Calculated properties

VBr2I (Cmcm)
functional: PBEsol+DMFT
largest lasting moment of a d shell in the paramagnet: 2.034 μB
largest instantaneous moment of a d shell: 2.377 μB

V<sub>2</sub>Mn<sub>3</sub>CoSi<sub>2</sub> (11-20) surface (R3m, rhombohedral), 3.9 Å thick film
functional: PBEsol+DMFT
largest lasting moment of a d shell in the paramagnet: 1.723 μB
largest instantaneous moment of a d shell: 2.572 μB
mass enhancement of the quasiparticles: 2.527

Fe3Co3Pt2Ni2 (P4mm)
functional: PBEsol+DMFT
largest lasting moment of a d shell in the paramagnet: 2.411 μB
largest instantaneous moment of a d shell: 2.672 μB

CrB4 (Immm), P substituting for B, 1 in 24
functional: PBEsol+DMFT
largest lasting moment of a d shell in the paramagnet: 0.092 μB
largest instantaneous moment of a d shell: 1.802 μB

V<sub>6</sub>TeSe (Pm-3, cubic)
functional: PBEsol+DMFT
largest lasting moment of a d shell in the paramagnet: 0.151 μB
largest instantaneous moment of a d shell: 1.885 μB
mass enhancement of the quasiparticles: 1.267

Ti<sub>3</sub>Zn<sub>2</sub>O (P4<sub>1</sub>32, cubic)
functional: PBEsol+DMFT
largest lasting moment of a d shell in the paramagnet: 0.298 μB
largest instantaneous moment of a d shell: 1.668 μB
mass enhancement of the quasiparticles: 1.357

IrCo<sub>5</sub>Ni (I4mm, tetragonal)
functional: PBEsol+DMFT
largest lasting moment of a d shell in the paramagnet: 0.910 μB
largest instantaneous moment of a d shell: 1.651 μB
mass enhancement of the quasiparticles: 2.170

Y2CrMnO6 (P21/c), (010) surface, 5.6 Å film
functional: PBEsol+DMFT
remark: not the ground state
largest lasting moment of a d shell in the paramagnet: 3.832 μB
largest instantaneous moment of a d shell: 3.921 μB

RbCuFCl<sub>2</sub> (I4/mcm, tetragonal)
functional: PBEsol+DMFT
largest lasting moment of a d shell in the paramagnet: 0.891 μB
largest instantaneous moment of a d shell: 0.952 μB

Co<sub>3</sub>AgCu<sub>3</sub> (Cm, monoclinic)
functional: PBEsol+DMFT
largest lasting moment of a d shell in the paramagnet: 0.960 μB
largest instantaneous moment of a d shell: 1.663 μB
mass enhancement of the quasiparticles: 2.517

Ti<sub>2</sub>Fe<sub>3</sub>Ge<sub>2</sub> (R3m, rhombohedral), neutral Ge self-interstitial (Ge<sub>i</sub>), 28-atom supercell
functional: PBEsol+DMFT
largest lasting moment of a d shell in the paramagnet: 0.409 μB
largest instantaneous moment of a d shell: 1.715 μB

CaMoSiO5 (C2/c), Bi substituting for Si, 1 in 4
functional: PBEsol+DMFT
largest lasting moment of a d shell in the paramagnet: 1.589 μB
largest instantaneous moment of a d shell: 2.106 μB

FeIrB (Fdd2)
functional: PBEsol+DMFT
largest lasting moment of a d shell in the paramagnet: 2.184 μB
largest instantaneous moment of a d shell: 2.564 μB

MnCu<sub>4</sub>In (10-10) surface (P6<sub>3</sub>mc, hexagonal), 4.2 Å thick film
functional: PBEsol+DMFT
largest lasting moment of a d shell in the paramagnet: 3.797 μB
largest instantaneous moment of a d shell: 3.875 μB

iron diboride (FeB<sub>2</sub>) (P6<sub>3</sub>/mmc, hexagonal), (10-10) facet, 7.2 Å thick film
functional: PBEsol+DMFT
largest lasting moment of a d shell in the paramagnet: 0.698 μB
largest instantaneous moment of a d shell: 1.806 μB
mass enhancement of the quasiparticles: 1.854

TiPtCu4 (F-43m), Hf substituting for Ti, 1 in 4
functional: PBEsol+DMFT
largest lasting moment of a d shell in the paramagnet: 0.101 μB
largest instantaneous moment of a d shell: 1.647 μB

Cr3TeSe8 (P-3m1)
functional: PBEsol+DMFT
largest lasting moment of a d shell in the paramagnet: 3.022 μB
largest instantaneous moment of a d shell: 3.293 μB

6R-TaS2 (R3m), Nb substituting for Ta (site 2 of 2), 25% Nb
functional: PBEsol+DMFT
largest lasting moment of a d shell in the paramagnet: 0.252 μB
largest instantaneous moment of a d shell: 1.696 μB

TaCo<sub>4</sub>Ga<sub>3</sub> (I4/mmm, tetragonal)
functional: PBEsol+DMFT
largest lasting moment of a d shell in the paramagnet: 0.376 μB
largest instantaneous moment of a d shell: 1.421 μB
mass enhancement of the quasiparticles: 1.686

MnAgIn<sub>2</sub>Te<sub>4</sub> (I-42m, tetragonal), substitutional Cd on the In site (Cd<sub>In</sub>), 1 of 8 replaced
functional: PBEsol+DMFT
largest lasting moment of a d shell in the paramagnet: 4.003 μB
largest instantaneous moment of a d shell: 4.065 μB

Ti3In, (10-10) film, about 10 Å thick, with Al for the outermost In
functional: PBEsol+DMFT
largest lasting moment of a d shell in the paramagnet: 0.631 μB
largest instantaneous moment of a d shell: 1.794 μB
mass enhancement of the quasiparticles: 1.370

Hf<sub>5</sub>MnRh<sub>4</sub> (P4/mmm, tetragonal)
functional: PBEsol+DMFT
largest lasting moment of a d shell in the paramagnet: 0.168 μB
largest instantaneous moment of a d shell: 1.768 μB
mass enhancement of the quasiparticles: 1.095

MgTi<sub>4</sub>InN<sub>2</sub> (P-6m2, hexagonal)
functional: PBEsol+DMFT
largest lasting moment of a d shell in the paramagnet: 0.135 μB
largest instantaneous moment of a d shell: 1.587 μB
mass enhancement of the quasiparticles: 1.214

MnAl<sub>6</sub> (Cmcm, orthorhombic), substitutional Ni on the Mn site (Ni<sub>Mn</sub>), 1 of 4 replaced
functional: PBEsol+DMFT
largest lasting moment of a d shell in the paramagnet: 0.248 μB
largest instantaneous moment of a d shell: 1.889 μB